DFT results

Task: estimate the PET-OMat-S (machine-learned potential) result for Ba2PtCu (space group R3m, no. 160).
Answer: V/N 37.6 Å^3/atom

Q: What does LDA (VWN) give for HfTiGe (space group P4/nmm, no. 129)?
A: The calculated VBM–CBM gap is 0.00 eV.

Task: estimate the DFT (r2SCAN) result for an atomically thin sheet of SnAt2 (two layers, parallel, At over Sn).
Answer: conduction band minimum below the vacuum level 3.79 eV

Task: estimate the r2SCAN+D3(BJ) result for InGaBiAs (space group Pmm2, no. 25) (1 + 1 superlattice).
Answer: V/N 29.6 Å^3/atom